free-standing (101) slab of tetragonal (P42/nmc) HfO2 with 5 cation layers, uncapped and unpassivated, modeled in a 1×2 cell, hkl referred to a 3.6 × 3.6 × 5.2 Å unit cell
functional: r2SCAN+rVV10
remark: not checked against measurements
energy of the parent bulk crystal relative to the bulk monoclinic (P21/c) phase: 127.8 meV per cation

am-InGaZnO4, O atom (bonded to 1 In and 2 Ga; 3.69 Å from the defect) at interstitial H (charge -1; as a hydroxyl; nearest metals Ga at 2.5 Å, Ga at 2.5 Å, Zn at 2.6 Å, Zn at 3.0 Å and In at 3.3 Å)
functional: r2SCAN
remark: such values missed their lab check; a learned potential made the glass; it may ionize in a larger cell; metals trap two of the electrons, and in HSE06 such forms are almost never as stable as charge +1; includes a lasting rearrangement of the glass; the sign means little, as η is near 1
C_Q (e²qQ/h) of ¹⁷O: -4.20 MHz
EFG asymmetry parameter η: 0.95